r2SCAN predicts that the (11-20) surface of Sn2GeSe3 (P3m1) (4.1 Å film) has an ionisation energy of 4.95 eV.
HISS+SOC gives a free-standing 2D crystal of ordered MoSe1.5Te0.5 (C2/m, no. 12) (1 layer) (remark: doubtful) an ionisation energy of 5.78 eV.
r2SCAN predicts that the (110) Tl2RuCl2Br4 surface (C2/m, no. 12) (22.6 Å film) has an ionisation energy of 6.08 eV.
HSE03 predicts that the (010) surface of Rb4IrO4 (C2/m) (9.7 Å film) has an ionisation energy of 3.79 eV.
rVV10 predicts that a free-standing 2D crystal of CuC2NH2Br (P-1, no. 2) (2 layers) has an ionisation energy of 4.71 eV.
rMS-RPBEl predicts that the (11-20) InAlBP3 surface (P3m1, no. 156) (9.3 Å film) has an ionisation energy of 5.03 eV.
r2SCAN+rVV10 gives the (001) surface of PbSnSe2 (Cmmm) (15.1 Å film) an ionisation energy of 4.11 eV.
HSE06 gives the (100) KAuO2 surface (Cmcm, no. 63) (10.8 Å film) an ionisation energy of 4.77 eV.
HISS+SOC predicts that tellurium-site selenium (Se_Te) in a sheet of GeTe (6.25% Se) (remark: doubtful: differences from other cells or methods may come from unequal k-meshes, smearings or other settings) has an ionisation energy of 5.79 eV.
r2SCAN+SOC predicts that the (11-20) CdInSbS surface (R3m, no. 160) (11.0 Å film) has an ionisation energy of 5.08 eV.
r2SCAN+D3(BJ)-ATM gives the (100) MgZn2S2Se surface (Imm2, no. 44) (11.7 Å film) an ionisation energy of 6.19 eV.
PBEsol+D3(BJ) predicts that the (010) Bi3InTe6 surface (Cmc21, no. 36) (7.6 Å film) has an ionisation energy of 4.96 eV.
r2SCAN predicts that the (0001) surface of YBiO3 (R-3) (14.8 Å film) has an ionisation energy of 6.36 eV.
HSE03 gives a sheet of Te2As2Se (R-3m) (3 layers) an ionisation energy of 4.93 eV.
HSE06 predicts that the (11-20) SrSnS3 surface (R-3, no. 148) (13.6 Å film) has an ionisation energy of 6.46 eV.
mBEEF predicts that the (010) CoPTe surface (P21/c, no. 14) (14.4 Å film) has an ionisation energy of 4.92 eV.
r2SCAN predicts that a (001)-oriented slab of LiYbO2 (about 7 Å thick, with Er for the outermost Yb) (remark: doubtful: the cell isn't fully relaxed; 4f levels left out) has an ionisation energy of 4.16 eV.
HSE06 predicts that the (11-20) CdCN2 surface (R-3m, no. 166) (5.3 Å film) has an ionisation energy of 5.62 eV.
r2SCAN+rVV10 predicts that the (001) surface of ZnGeO3 (Pnma) (10.0 Å film) has an ionisation energy of 7.33 eV.
vdW-DF-cx predicts that a sheet of HPbOI has an ionisation energy of 5.89 eV.
HSE12s predicts that the (110) Mn2Sn3O8 surface (C2/m, no. 12) (10.5 Å film) (remark: doubtful: this k-mesh is coarse for a metal) has an ionisation energy of 7.36 eV.
HSE06 predicts that the (100) Cd4SSe2Te surface (I-42m, no. 121) (12.2 Å film) (remark: doubtful: the cell's symmetry or starting geometry may have kept it from a lower structure) has an ionisation energy of 5.04 eV.
r2SCAN predicts that sulfur-site selenium (Se_S) (site 1 of 3) in a sheet of InAlS3 (1 in 24) has an ionisation energy of 7.10 eV.
r2SCAN+D3(BJ)+SOC predicts that a free-standing 2D crystal of MgI2 (P3m1, no. 156) (2 layers) has an ionisation energy of 6.36 eV.
HSE06 gives the (010) HNiOCl surface (R3m, no. 160) (8.1 Å film) an ionisation energy of 7.50 eV.
HSE06 predicts that a sheet of VPtSe4 (remark: doubtful) has an ionisation energy of 5.62 eV.
HSE06 predicts that the (100) Cs2CuAuI6 surface (I4/mmm, no. 139) (4.0 Å film) has an ionisation energy of 5.92 eV.
r2SCAN predicts that the (010) HgZn4S3Se2 surface (Imm2, no. 44) (7.9 Å film) has an ionisation energy of 5.92 eV.
r2SCAN+D3(BJ) gives a sheet of YInSe3 (P3m1) (1 layer) (remark: doubtful) an ionisation energy of 7.09 eV.
HISS gives the (110) surface of KTiPSe5 (C2/m) (13.5 Å film) an ionisation energy of 6.47 eV.
HLE16 predicts that the (11-20) surface of InAl3As4 (P3m1) (6.1 Å film) has an ionisation energy of 6.56 eV.
HSEsol predicts that a (010)-oriented slab of Cs2Se (about 10 Å thick, with K for the outermost Cs) has an ionisation energy of 3.76 eV.